compound, space group, system, functional, result
Pb2HfNbO6, #123, "P4/mmm ordering, 67% unlike pairs", DFT-r2SCAN, calculated band-gap energy 0.00 eV
CdSiN2, #122, (001) plane strained biaxially by +2.4%, DFT-r2SCAN, electron effective mass m* 0.31 mₑ
AuInSn, R3m, -, DFT-PBEsol, "near-Fermi-level density of states (DOS, window half-width ≈ 0.2 eV) 0.432 states/eV per atom"
Ni5Al, #123, -, DFT-PBEsol, calculated band-gap energy 0.00 eV
TiPtSi2, Pmmm, -, DFT-PBEsol, lattice constant a 3.478 Å; cell length b 3.864 Å; cell parameter along the c axis 4.144 Å; ρ_calc 8.919 g cm⁻³; average distance from each atom to its closest neighbor 2.599 Å
Cr4WC4N, #166, -, SevenNet-0 (machine-learned potential), mean atomic volume 8.9 Å^3/atom
Ba3Bi2, R-3c, -, DFT-HSE06, calculated direct band gap 1.229 eV
ordered InAs0.5P0.5, #129, -, vdW-DF3-opt2, "near-Fermi-level density of states (DOS, window half-width ≈ 0.4 eV) 0.470 states/eV per atom"